{"compound": "RbTl2ClBr2", "space_group": "Cm", "method": "DFT (r2SCAN)", "volume per atom [Å³/atom]": 37.1}
{"compound": "BaAgCuS2", "space_group": "Cmme", "method": "MACE-MPA-0 (machine-learned potential)", "volume per atom [Å³/atom]": 23.0}
{"compound": "Eu2IrPt3", "space_group": "R-3m, No. 166", "method": "DFT (PBEsol)", "volume per atom [Å³/atom]": 18.5}
{"compound": "Ba2N6BrCl", "space_group": "Pm", "method": "hybrid DFT (HSE06)", "volume per atom [Å³/atom]": 20.3}
{"compound": "O6Sc3Y", "space_group": "Pmn21, No. 31", "method": "DFT (r2SCAN)", "volume per atom [Å³/atom]": 11.1}
{"compound": "Zr2Ge", "space_group": "P-62m", "method": "DFT (r2SCAN)", "volume per atom [Å³/atom]": 20.3}
{"compound": "ScZr2Al3", "space_group": "Imma", "method": "PET-OMAD-S (machine-learned potential)", "volume per atom [Å³/atom]": 18.8}
{"compound": "Ge2HgNi8Zn5", "space_group": "Cmmm, No. 65", "method": "DFT (PBEsol)", "volume per atom [Å³/atom]": 12.1}
{"compound": "Os2Si2Y", "space_group": "I4/mmm, No. 139", "method": "DFT (r2SCAN)", "volume per atom [Å³/atom]": 16.7}
{"compound": "MgZn3S2Se2", "space_group": "Pm", "method": "SevenNet-0 (machine-learned potential)", "volume per atom [Å³/atom]": 22.7}
{"compound": "BaCaZn", "space_group": "P4/mmm, No. 123", "method": "PET-OMAD-S (machine-learned potential)", "volume per atom [Å³/atom]": 34.3}
{"compound": "Fe8Ir", "space_group": "I4/mmm, No. 139", "method": "PET-OMat-S (machine-learned potential)", "volume per atom [Å³/atom]": 11.2}